Calculated properties

Within DFT (PBEsol), ScNi6Si6 [P6/mmm] is found to have a bulk modulus of 189 GPa. CoPt2Ni3 [Cm] was studied in MACE-MPA-0 (machine-learned potential), where its lowest optical phonon at the zone centre (negative if imaginary) equals 94.71 cm⁻¹. AlPt27Pd4 [Pm-3m] was studied in DFT (PBEsol), where its density of states within about 0.4 eV of the Fermi level equals 1.370 states/eV per atom. Within MACE-MPA-0 (machine-learned potential), LuScO2 [R-3m] is found to have an elastic constant C44 of 51.98 GPa and a Poisson's ratio (Hill average) of 0.296. A two-dimensional crystal of Hf4VS8Se2 [Cm] (2 layers) was studied in HSE06+D3(BJ), where its net magnetic moment equals 0.1 μB/atom. Hf3NbN4 [R-3m] was studied in HISS (remark: doubtful), where its density of states within about 0.4 eV of the Fermi level equals 0.274 states/eV per atom. Within DFT (r2SCAN), the (110) B2 BeCu surface (3.8 Å film) is found to have a mean distance to the nearest neighbour of 2.244 Å, a distance between the film's outermost nuclei of 2.138 Å and a shortest distance between two atoms of 2.244 Å. The (100) surface of FeF2 [C2/m] (7.7 Å film) was studied in HSE03 (remark: not the ground state; doubtful), where its theoretical band gap equals 2.6 eV. Bi-site Ti in eulytite-type Bi4Ge3O12 (1 in 8) was studied in DFT (r2SCAN), where its substitution energy equals -3.0 eV. Within HISS+SOC, the (11-20) MgCd2S2Te surface [P3m1] (8.5 Å film) is found to have a theoretical band gap of 2.6 eV. Within hybrid DFT (HSE06), a neutral Ca-on-Sb antisite (site 2 of 4) in CaSb2S4 [P1] (28-atom cell) is found to have a theoretical widest gap near the Fermi level of 1.730 eV and a theoretical gap between filled and empty levels of 0.000 eV. Ni2AuIn2 [P4/mbm] was studied in DFT (r2SCAN), where its density of states within about 0.2 eV of the Fermi level equals 0.510 states/eV per atom. Within r2SCAN+rVV10, CeNiB4 [I4/mmm] is found to have a density of states within about 0.4 eV of the Fermi level of 0.823 states/eV per atom. the (110) Ti2Nb2CN3 surface [P4mm] (4.3 Å film) was studied in r2SCAN+rVV10, where its work function equals 3.1 eV. Within r2SCAN+SOC, the (110) W2Mo surface [I4/mmm] (11.1 Å film) is found to have a work function of 4.8 eV. the (110) K2LiInAs2 surface [Cmce] (14.8 Å film) was studied in hybrid DFT (HSE06), where its surface energy equals 0.5 J/m2. Within PET-OMat-S (machine-learned potential), the (10-10) MgAu4Zn2Al surface [R-3m] (5.2 Å film) is found to have a surface energy of 0.5 J/m2. the (101) La5Ga4Al surface [P4/mmm] (10.9 Å film) was studied in r2SCAN+SOC, where its density of states within about 0.2 eV of the Fermi level equals 0.748 states/eV per atom. Within hybrid DFT (HSE06), a neutral Ti-site vacancy in Ti2CrMoC4 [P-1] (32-atom cell) is found to have a density of states within about 0.4 eV of the Fermi level of 0.196 states/eV per atom, a spin polarisation near the Fermi level of 1.60 %, a net spin moment of the cell of 0.454 μB and a largest spin moment on one atom of 2.241 μB. Within DFT (r2SCAN), the (100) Cs2GeI4 surface [I4/mmm] (5.8 Å film) is found to have an ionization energy of 5.0 eV. Within DFT (r2SCAN), the (001) surface of Sc2Mo2C3 [C2/m] (10.3 Å film) is found to have a density of states within about 0.2 eV of the Fermi level of 0.570 states/eV per atom. Within hybrid DFT (HSE06), the (100) surface of Au3Sn2Bi [P21/m] (14.4 Å film) (remark: doubtful: it includes the strain energy of another functional's geometry) is found to have a surface energy of 0.4 J/m2. the (100) TaWN surface [P4/nmm] (7.7 Å film) was studied in r2SCAN+SOC, where its work function equals 4.0 eV. Within hybrid DFT (HSE06), the (101) Sc5Au4In surface [P4/mmm] (9.9 Å film) (remark: doubtful: it includes the strain energy of another functional's geometry) is found to have a surface energy of 1.5 J/m2. Within hybrid DFT (HSE06), the (110) surface of half-Heusler HfRhAs [F-43m] (8.5 Å film) is found to have an electron affinity of 3.6 eV. Ru-site Bi in WC-type RuB (1 in 18) was studied in MACE-MPA-0 (machine-learned potential), where its substitution energy equals 4.5 eV. Within DFT (r2SCAN), Ir-site Nb in CrIr3 [Pm-3m] (1 in 24) is found to have a lattice constant a of 3.820 Å, a mean distance from the doped site to its 12 nearest neighbours of 2.731 Å and a change in volume per atom of 1.091 %. the (110) half-Heusler TiIrAs surface (8.3 Å film) was studied in hybrid DFT (HSE06), where its ionization energy equals 4.5 eV. Ni-site Pd (site 3 of 3) in WNi7 [P-6m2] (1 in 21) was studied in vdW-DF-cx, where its density of states within about 0.4 eV of the Fermi level equals 1.279 states/eV per atom. A sheet of BiInSb2Se6 [Cm] (2 layers) was studied in r2SCAN+D3(BJ) (remark: doubtful), where its electron affinity equals 4.6 eV. Within DFT (r2SCAN), Zn-site Cu in ZnCrPO5 [P-1] (1 in 4) (remark: doubtful: this method may have relaxed the cell to another structure than the given one) is found to have a theoretical widest gap near the Fermi level of 1.605 eV and a theoretical gap between filled and empty levels of 0.562 eV. A neutral Ti-on-Mo antisite (next to 7 Nb and 1 Ti) in TiNb5Mo6 [Immm] (24-atom cell) was studied in r2SCAN+SOC, where its density of states within about 0.4 eV of the Fermi level equals 0.903 states/eV per atom.